P at the Σ3 (112)[1-10] symmetric tilt grain boundary in fcc Cu, substituting for Cu 1.1 Å from the boundary plane, one solute atom per 0.63 nm² | r2SCAN meta-GGA (remark: this method missed its lab check) | solute binding energy relative to a substitutional site in bulk Cu, negative if bound: -0.32 eV
quartz (SiO2) (P3_221, trigonal), defect pair of a nitrogen atom occupying an oxygen lattice site and an oxygen-site vacancy (N_O–V_O), in its lowest form at each charge | HSE06 hybrid DFT (remark: not checked against measurements) | formation enthalpy change ΔH_f of the defect (q = -1, E_F = E_VBM) at -1.5% hydrostatic volumetric strain: -7 meV | formation enthalpy change ΔH_f of the defect (q = -1, E_F = E_VBM) at +1.5% hydrostatic volumetric strain: 5 meV | formation energy at -2% (001) biaxial strain relative to the unstrained crystal, charge state -1, Fermi level at the valence band maximum: 8 meV | formation energy at +2% (001) biaxial strain relative to the unstrained crystal, charge state -1, Fermi level at the valence band maximum: -14 meV | change in defect formation energy at -1% strain under uniaxial stress along [100] for charge state -1, most favorable orientation, Fermi level at the VBM: -30 meV | change in defect formation energy at +1% strain under uniaxial stress along [100] for charge state -1, most favorable orientation, Fermi level at the VBM: -42 meV
uncovered (110) face of tungsten, C atom (bonded to 2 H and 2 C) of intact adsorbed (2,4-dimethylpentadienyl)(ethylcyclopentadienyl)ruthenium, coverage 0.88 per nm² | RPBE ΔSCF on r2SCAN+rVV10 geometries (remark: not checked against measurements; partly dissociated, with a bond stretched by over 18%) | core-level C 1s binding-energy shift (relative to C bonded to 2 H and 2 C in gaseous Ru(EtCp)(dmpd), after adding the adsorbate-free surface's work function): -0.72 eV
amorphous In-Ga-Zn oxide (In:Ga:Zn = 3:1:1), Zn atom (neighbours O at 1.93, 1.94, 1.99 and 2.06 Å; nearest metal In at 2.96 Å; 2.71 Å from the defect) at interstitial H (charge +1; as a hydroxyl; nearest metals Ga at 2.4 Å, Zn at 2.7 Å, Zn at 2.8 Å, Zn at 2.9 Å and Ga at 3.0 Å) | HSE06 ΔSCF on r2SCAN geometries (remark: not checked against measurements; a learned potential made the glass; without the cell's charged background, about 0.2 eV higher per unit of positive charge) | core-electron binding energy shift ΔCEBE of Zn 2p from the Zn mean in the defect-free film: 0.30 eV
bare Pt(111), C atom (in C9H9O3Ru; bonded to O and Ru) of the adsorbed product of the step Ru(dmbd)(CO)3 → C9H9O3Ru* + H* (Ru(dmbd)(CO)3 dissociates at a C-H bond of one of the diene's methyls; dmbd = 2,3-dimethylbutadiene), coverage 0.94 per nm² | r2SCAN on r2SCAN+rVV10 geometries (remark: the program warned about the relaxation's electronic state; the product may have lower forms) | net Bader charge of the carbon atom in the ground state: 1.04 e | final-state partial charge on C from Bader analysis, including the charge of the core hole: 0.40 e | adsorbate Bader electron gain in the core-hole state (overstates charge transfer): 0.90
aqueous [Au(H2O)2]⁺, linear, singlet | ωB97M-V/SMD//B3LYP-D4 with no outer waters | WBI(Au–OH₂): 0.32
nitrogen-deficient layered hexagonal GaN (no buckling allowed) with Be at a cation fraction of 6.25% compensated by vacancies at 2.08% of the nitrogen positions, stress-free, one quasi-random Ga45Be3N47 cell | r2SCAN+rVV10 (remark: not checked against measurements) | cell length a: 3.286 angstrom | cell parameter c: 4.671 angstrom
reaction CoOBr(g) → CoO(g) + Br(g) | ωB97M-V//ωB97X-D3(BJ) (remark: not checked against measurements) | bond dissociation energy (BDE) at 0 K: 3.30 eV